Calculated properties

| compound | space group | theory | wavenumber of the most intense infrared band [cm^-1] | highest infrared intensity among the vibrational modes [km/mol] | sum of IR intensities [km/mol] | highest polar LO phonon frequency [cm^-1] |
|---|---|---|---|---|---|---|
| Y4Te2SeS4 | C2/m | r²SCAN+rVV10 and r²SCAN | 254 | 1652 | 4882 | 325 |
| Mg3WO6 | R-3 | r2SCAN meta-GGA | 614 | 2233 | 9576 | 818 |